{"formula": "NiInZrS3", "sg": "P21/m", "xc": "DFT (r2SCAN)", "DOS(EF) [per eV per atom]": 0.32}
{"formula": "Mg2Zn3Ga4", "sg": "Fmmm", "xc": "DFT (r2SCAN)", "DOS(EF) [per eV per atom]": 0.31}